Calculations on the 189Os nuclear gamma resonance (NGR) spectrum of OsTbB2 (#62) with r2SCAN yield a quadrupole coupling (Os) of 11.65 mm/s, a field gradient Vzz (Os) of 16.4 ×10²¹ V/m² and a field gradient's asymmetry (Os) of 0.75.

With HSE06 + SOC, we obtain for holes in YScO3 (P63/mmc) a highest power factor over relaxation time (900 K) of 72 ×10¹⁰ W/(m K² s).

Calculations on SrYAgSe3 (Cmcm) with HSE06 + SOC yield a undoped carriers of each sign (900 K) of 1.7e+14 per cm³.

Calculations on VPbI4 (#12) with r2SCAN + SOC yield an orbital moments (spins along [1 0 −0.40], Pb) of -0.003 μB and an orbital moments (spins along [1 0 −0.40], V) of 0.021 μB.

With r2SCAN+rVV10, we obtain for BiTm2Tl3Se6 (#12) (remark: 4f levels left out) a calculated band gap with spin-orbit coupling of 0.45 eV and a calculated least direct gap with spin-orbit coupling of 1.15 eV.

With r2SCAN + SOC, we obtain for IrCoCrW (#47) an orbital moments (spins along c, Co) of 0.082 μB and an orbital moments (spins along b, W) of -0.046 μB.

With r2SCAN + SOC, we obtain for VFeCoZn (F-43m) an orbital moments (spins along c, Fe) of 0.047 μB and an orbital moments (spins along a, Fe) of 0.044 μB.

With r2SCAN, we obtain for the 193Ir nuclear gamma resonance (NGR) spectrum of IrFeMgO6 (#163) a quadrupole splitting (Ir) of 2.10 mm/s, a field gradient Vzz (Ir) of 13.6 ×10²¹ V/m² and a field gradient's asymmetry (Ir) of 0.00.

Calculations on the 193Ir nuclear gamma resonance (NGR) spectrum of Ir3Mg2Si (#166) with r2SCAN yield a quadrupole splitting (Ir) of -4.61 mm/s, a field gradient Vzz (Ir) of -29.9 ×10²¹ V/m² and a field gradient's asymmetry (Ir) of 0.03.

With r2SCAN with HSE06 band edges, we obtain for Cl on O's site in Ag2PO3F (C2/c) (site 8f at 0.15 0.15 0.11) a transition level below conduction band (+1/-1) of 0.57 eV.

With r2SCAN, we obtain for GaNi2Mg3 (#227) a lowest plasmon of 13.65 eV.

Calculations on La on the Ba site (La_Ba) in BaZrO3 (barium zirconate) (#167) (growth conditions giving the lowest defect formation energy) with r2SCAN with HSE06 band edges (remark: further charges may be stable) yield a formation energy with Fermi level at valence band top (charge +1) of -3.77 eV.

With r2SCAN with HSE06 band edges, we obtain for interstitial Mg (Mg_i) in Be2MgS3 (#9) (remark: further charges may be stable) a transition level above valence band (+2/+1) of 3.13 eV, a transition level below conduction band (+2/+1) of 0.98 eV, a transition level above valence band (+1/0) of 3.14 eV and a transition level below conduction band (+1/0) of 0.97 eV.

With HSE06, we obtain for low-temperature Ru2Ge3 a undoped conductivity over relaxation time (a, 600 K) of 0.0014 ×10¹⁸ per Ω m s, a undoped conductivity over relaxation time (a, 900 K) of 0.041 ×10¹⁸ per Ω m s, a undoped conductivity over relaxation time (b, 600 K) of 0.0031 ×10¹⁸ per Ω m s, a undoped conductivity over relaxation time (b, 900 K) of 0.089 ×10¹⁸ per Ω m s, a undoped conductivity over relaxation time (c, 600 K) of 0.0013 ×10¹⁸ per Ω m s and a undoped conductivity over relaxation time (c, 900 K) of 0.037 ×10¹⁸ per Ω m s.

With r2SCAN, we obtain for the 197Au nuclear gamma resonance (NGR) spectrum of Au6Ca2Ge (#225) a quadrupole splitting (Au) of -1.55 mm/s, a field gradient Vzz (Au) of -14.6 ×10²¹ V/m² and a field gradient's asymmetry (Au) of 0.00.

With r2SCAN + SOC, we obtain for RuBa3NaO6 (#167) an orbital moments (spins along c, Ru) of -0.008 μB and an orbital moments (spins along a, Ru) of -0.009 μB.

With r2SCAN+U, we obtain for IrSc2CoO8 (#65) a field gradient Vzz (Ir) of -16.2 ×10²¹ V/m², a field gradient's asymmetry (Ir) of 0.48, a quadrupole coupling size (Ir) of 319 MHz and a highest NQR line (Ir) of 165 MHz.

Calculations on electrons in MgTi2O2(PO4)2 (P21/c) with HSE06 + SOC (remark: The electrons are so heavy that they may hop rather than move in bands, which the calculation assumes) yield a Seebeck coefficient at 600 K (doping 1e+18 per cm³) of -770 μV/K, a Seebeck coefficient at 600 K (doping 1e+19 per cm³) of -572 μV/K, a Seebeck coefficient at 600 K (doping 1e+20 per cm³) of -374 μV/K and a Seebeck coefficient at 600 K (doping 1e+21 per cm³) of -180 μV/K.

With r2SCAN, we obtain for SnPt4 (#87) a field gradient Vzz (Pt) of 7.88 ×10²¹ V/m² and a field gradient's asymmetry (Pt) of 0.94.

With r2SCAN + SOC, we obtain for ZnFe2Zr2 (#71) a magnetic anisotropy constant of 0.12 MJ/m³ and a magnetic anisotropy energy of 0.032 meV per magnetic atom.

With r2SCAN+rVV10, we obtain for Si(100) [Fd-3m]/Ge(100) [Fd-3m], fit 2 a work of separation of 2.77 J/m² and an interface dipole of -0.02 eV.

Calculations on Ni2Mn (#62) with r2SCAN + SOC yield a magnetic anisotropy constant of 0.21 MJ/m³, a magnetic anisotropy energy of 0.015 meV per magnetic atom, a magnetic anisotropy field of 0.31 T, a magnetic hardness parameter of 0.30 and a bound on the energy product of 339 kJ/m³.

Calculations on electrons in MgZn4Te5 (P3m1) with HSE06 + SOC yield a Seebeck coefficient at 300 K (doping 1e+18 per cm³) of -244 μV/K, a Seebeck coefficient at 300 K (doping 1e+19 per cm³) of -93 μV/K and a Seebeck coefficient at 300 K (doping 1e+20 per cm³) of -45 μV/K.

With r2SCAN, we obtain for the 197Au nuclear gamma resonance (NGR) spectrum of LiAuF4 (lithium tetrafluoroaurate) (#15) a quadrupole splitting (Au) of -2.38 mm/s, a field gradient Vzz (Au) of -22.3 ×10²¹ V/m² and a field gradient's asymmetry (Au) of 0.22.